DFT results

Q: What does PBEsol give for AgAuCu4Ga2Te8 (space group Imm2)?
A: The formation energy is -0.11 eV per atom.

Q: What does r²SCAN+SOC give for the (110) surface of Br6Cs2Tc (space group Fm-3m) (slab thickness = 7.4 Å) (remark: doubtful: it includes the strain energy of another functional's geometry)?
A: The surface energy is 0.12 J/m².

Q: What does PET-MAD-S 1.6 (machine-learned potential) give for Zn substituting for In in Mg3RhIn3 (space group P63/mmc) (1 in 12)?
A: The substitution energy is 0.43 eV.

Task: estimate the PBEsol result for Ba2CaSr6 (space group C2/m) (remark: without LO-TO splitting).
Answer: highest zone-center phonon 113 cm⁻¹

Q: What does PBEsol give for NbRu4Ti3 (space group P4/mmm)?
A: The density of states within about 0.2 eV of the Fermi level is 0.457 states/eV per atom, the shear modulus (Hill average) is 104.1 GPa, the Young's modulus (Hill average) is 272.9 GPa, the elastic constant C11 is 408.3 GPa, the elastic constant C12 is 139.8 GPa and the elastic constant C13 is 167.5 GPa.

Task: estimate the TM result for AuGaGeSe4 (space group C2) (remark: doubtful).
Answer: hole mass (harmonic mean over directions) 0.268 m_e

Q: What does MEAM (force field) give for TiV (space group P4/nmm)?
A: The volume is 15.9 Å³ per atom.

Task: estimate the vdW-DF2 result for γ-H4NBr (space group P4/nmm).
Answer: elastic constant C44 7.43 GPa and Poisson's ratio (Hill average) 0.268

Task: estimate the HSE06 result for NZr2 (space group I41/amd) (remark: doubtful: it includes the strain energy of another functional's geometry).
Answer: formation energy -1.34 eV per atom

Task: estimate the PBEsol result for CsTl3K4S4 (space group Pm).
Answer: volume 30.4 Å³ per atom

Q: What does PBEsol give for the (100) surface of Ni2PtW (space group I-4m2) (slab thickness = 5.5 Å)?
A: The surface energy is 3.05 J/m².

Task: estimate the HSE06 result for the (100) surface of ordered Sn0.5Ge0.5O2 (space group Pmmm) (slab thickness = 7.6 Å).
Answer: ionization energy 7.63 eV

Task: estimate the PET-MAD-S 1.6 (machine-learned potential) result for C2Ga2Mo3V (space group P3m1).
Answer: lowest optical phonon at the zone centre (negative if imaginary) 73.56 cm⁻¹

Q: What does HSE06+D3(BJ) give for a sheet of HfSe5 (space group Cmcm) (1 layer) (remark: doubtful: it includes the strain energy of another functional's geometry)?
A: The formation energy is -0.63 eV per atom.

Q: What does PBEsol+DMFT give for Ti substituting for Cu in Cu3N (space group Pm-3m) (1 in 24)?
A: The largest lasting moment of a d shell in the paramagnet is 1.048 μB and the largest instantaneous moment of a d shell is 1.618 μB.

Q: What does HSE06 give for the (10-11) surface of Pd2AuBi4 (space group R-3m) (7.8 Å film) (remark: doubtful)?
A: The work function is 4.23 eV.

Q: What does HSE06 give for the (101) surface of TiZn3Zr2 (space group P4/mmm) (slab thickness = 12.2 Å)?
A: The density of states within about 0.2 eV of the Fermi level is 0.658 states/eV per atom.

Task: estimate the HSE06 result for the (100) surface of As2CuPtSr (space group P4/nmm) (slab thickness = 8.7 Å).
Answer: density of states within about 0.2 eV of the Fermi level 0.280 states/eV per atom

Q: What does r²SCAN+rVV10 give for MgMnHfSe4 (space group Imma)?
A: The largest spin moment on one atom is 4.500 μB.

Task: estimate the PBEsol result for a copper-for-palladium substitution (site 4 of 7) in Pd7Pt5 (space group Cm) (sublattice concentration 1/21).
Answer: substitution energy -0.23 eV

Q: What does vdW-DF2 give for MgNi2Pd2Pt4 (space group Imm2)?
A: The magnetic moment is 0.23 μB per atom.

Q: What does GW (G0W0@r²SCAN) give for the (010) surface of Al2InN3 (space group Cc) (slab thickness = 4.9 Å)?
A: The calculated band gap is 2.63 eV.

Q: What does HSE06 give for the (100) surface of Zr8Au (space group I4/mmm) (9.5 Å film)?
A: The density of states within about 0.2 eV of the Fermi level is 0.871 states/eV per atom.

Q: What does vdW-DF-C09 give for the (100) surface of perovskite O3RuY (slab thickness = 8.7 Å)?
A: The density of states within about 0.2 eV of the Fermi level is 0.773 states/eV per atom, the spin polarisation near the Fermi level is -10.92 % and the largest spin moment on one atom is 0.194 μB.